Simulation summary

demicheleite-(Br) (bismuth sulfide bromide) by r²SCAN+rVV10 => calculated density 6.49 g/cm3, formation energy with respect to competing phases -41 meV/atom, energy of cohesion 3.02 eV/atom; vs experimental value: density 6.83 g/cm³ (298 K, X-ray)
PbSiO4 (space group I4_1/amd) by DFT-HSE06 => calculated bandgap energy 2.1 eV
BiLiTe2 (space group R-3m) by DFT-HSE06 => E_form -0.6 eV/atom
Ti2CaBaO6 (space group R3) by r²SCAN, of the electrons alone, at long wavelengths => refractive index 2.291, birefringence Δn 0.096
Ca(N3)2 (space group Fddd) by DFT-r2SCAN (remark: without LO-TO splitting) => highest phonon wavenumber at q = 0 (without LO–TO splitting) 2189 1/cm
rock-salt rubidium fluoride by PBE0 => E_form -2.7 eV/atom; vs experimental value: formation enthalpy -554 kJ/mol (cubic, 298 K)
NaCsO (space group P2_1/c) by DD-r²SCANH with spin-orbit coupling => calculated bandgap energy 4.2 eV
Al2CaSe4 (space group R-3m), temperature: 300, bands: hse06, carriers: holes, doping: 19 by r²SCAN's bands fitted to HSE06's (with spin-orbit coupling) => E_g used (HSE06+SOC) 1.67 eV